DFT results

compound & symmetry & system & functional & remark & principal ²⁷Al hyperfine value (smallest in size) [MHz] & principal ²⁷Al hyperfine value (middle in size) [MHz] & principal ²⁷Al hyperfine value (largest in size) [MHz] \\
\hline
wurtzite AlN & P63mc & Sb on N's site, charge -1, spin 1/2, about Cs symmetry, nucleus: Al with 4 N at 1.90 to 1.94 Å, 3.24 Å from the atom with the most spin & hybrid DFT (HSE06) & the isotropic part lacks core polarization & 39.0 & 39.0 & 42.4 \\